DFT results

PBE gives trigonal In5AlN6 (10-10) [P31m] (10.5 Å film) a calculated bandgap energy of 0.58 eV. r2SCAN predicts that a (001)-oriented film of Nb (about 10 Å thick) has a density of states N(E) averaged over approximately E_F ± 0.2 eV of 0.907 states/eV per atom. PET-OMAD-S (machine-learned potential) gives trigonal Sn2CuAu [P-3m1] an E_form of -0.15 eV atom⁻¹. MEAM (force field) gives cubic Fe3Mn [Pm-3m] a Voigt–Reuss–Hill shear modulus of 46.35 GPa, an isotropic Young's modulus in the Voigt–Reuss–Hill (VRH) scheme of 127.1 GPa, a highest Γ-point phonon frequency of the simulation cell of 218.5 1/cm, a ΔE_mix vs. Fm-3m Fe and Fm-3m Mn of -13.65 meV per atom, an isotropic Poisson ratio (VRH) of 0.371 and an aggregate compressional wave velocity V_P of 5.397 km/s. PBE gives rhombohedral HfCaS3 [R32] an elastic constant C44 of 33.05 GPa and a highest Γ-point phonon frequency of the simulation cell of 347.9 1/cm. PBE predicts that cubic Ni (111) [Fm-3m] (18.0 Å film) has a magnetic moment per atom of 0.65 μ_B/atom. r2SCAN gives Se on the Sb site in rhombohedral ordered Ga0.5Al0.5Sb0.5As0.5 [R3m] (1 in 7) an a of 4.150 Å, a c lattice constant of 20.62 Å, an average distance from the impurity site to the 4 nearest atoms of 2.564 Å and a relative change in volume per atom of -0.809 %. PBE gives rhombohedral ordered InAs0.5Sb0.5 (11-20) [R-3m] (6.2 Å film) an avg. NN distance r_NN of 2.826 Å, a slab thickness between the outermost nuclei of 4.407 Å and a separation of the closest pair of atoms of 2.744 Å. PBEsol predicts that tetragonal Ru2VTa (110) [P4/mmm] (6.2 Å film) has an E_vac − E_F of 4.77 eV. rev-vdW-DF2 predicts that a neutral Mo-on-S antisite defect (site 2 of 4) in hexagonal Mo3TiS8 [P-6m2] (36-atom cell, from the pure elements) has a formation energy of 3.75 eV. PBE predicts that MnPd4Zn [P21/m] (remark: not the ground state) has an a of 5.434 Å, a lattice constant b of 4.150 Å, a c lattice constant of 7.972 Å, a crystal density of 10.10 g cm⁻³, an avg. NN distance r_NN of 2.622 Å and a β (conventional cell) of 92.37 deg. HSE06@PBE predicts that a sheet of BN has an E_vac − E_CBM of 0.98 eV. PBE predicts that the (110) surface of Fe2Ni [I4/mmm] (8.8 Å film) has a density of states N(E) averaged over approximately E_F ± 0.2 eV of 1.019 states/eV per atom, a spin polarization near the Fermi level of -58.39 % and a maximum local spin moment of 2.880 μB. LDA gives a nanosheet of 2H-WTe2 [P63/mmc] (2 layers) a VBM depth below vacuum of 4.83 eV. PET-MAD-S 1.6 (machine-learned potential) predicts that alpha-GeTe (11-20) [R3m] (6.2 Å film) has a surface energy σ of 0.45 J m⁻². PBEsol predicts that the (11-20) surface of wurtzite InN [P63mc] (8.8 Å film) has a surface energy σ of 1.45 J m⁻². vdW-DF-cx gives Co3Ni [P4/mmm] a density of states N(E) averaged over approximately E_F ± 0.2 eV of 1.101 states/eV per atom, an average electron speed at the Fermi level of 3.035 10⁵ m/s, a spin polarization near the Fermi level of -71.19 % and a maximum local spin moment of 1.601 μB. PBEsol gives vanadium on the W site (site 2 of 4) in monoclinic ordered WGe0.75Si1.25 [Cm] (1 in 12) a density of states N(E) averaged over approximately E_F ± 0.4 eV of 0.202 states/eV per atom. PBE+D3(BJ) gives a sheet of WMoSe4 [Pmma] (3 layers) an E_vac − E_CBM of 3.97 eV. r2SCAN predicts that ScIn3N4 [Pm] has an a of 5.647 Å, a lattice constant b of 3.548 Å, a c lattice constant of 6.128 Å and a β (conventional cell) of 90.03 deg. PBEsol gives hexagonal Ru3LaSiSb (11-20) [P-6m2] (8.6 Å film) a surface energy σ of 1.71 J m⁻². PBEsol0 gives a nanosheet of Sc3BiSe2Te3S (remark: doubtful) a VBM depth below vacuum of 6.84 eV. revPBE predicts that a neutral Nb interstitial in LaYNb2O8 [C2] (24-atom cell, from the pure elements) (remark: doubtful: it includes the strain energy of another functional's geometry) has a formation energy of 2.98 eV. PBE gives tetragonal ordered TiGa0.5Al0.5 (110) [P4/mmm] (4.0 Å film) an E_vac − E_F of 3.98 eV.